First-principles data

monoclinic (P21/c) Hf0.5Zr0.5O2 with Ca on 6.25% of the cation sites and compensating vacancies on 3.12% of the O sites, stress-free, one quasi-random Hf15Zr15Ca2O62 cell by DFT (r2SCAN) (remark: not checked against measurements) -> average high-frequency dielectric constant ε_∞ 4.57
Hf0.25Zr0.75O2:Ce (Pca2₁, Ce on 6.25% of cation sites), unstressed, disorder represented by a single Zr23Hf7Ce2O64 quasirandom cell by r²SCAN+rVV10 (remark: not checked against measurements) -> average high-frequency dielectric constant ε_∞ 5.12
ZrO2 in the polar orthorhombic Pca2_1 structure with Y replacing 6.25% and Sc replacing 6.25% of the cations, charge-balanced by vacancies on 3.12% of the O sites, unstressed, disorder represented by a single Zr28Y2Sc2O62 quasirandom cell by DFT (r2SCAN) (remark: not checked against measurements; a more distorted form of the stress-free polar phase is lower) -> average high-frequency dielectric constant ε_∞ 4.88
Ce-doped t-Hf0.5Zr0.5O2 (P42/nmc, 6.25% Ce on cation sites), film constrained in plane to the (111) net of the polar phase, biaxially strained by +3%, own lowest-energy orientation, alloy modeled by one Hf15Zr15Ce2O64 SQS by DFT (LDA) (remark: not checked against measurements; the tetragonal cell is distorted, and is tetragonal only on average) -> average high-frequency dielectric constant ε_∞ 5.48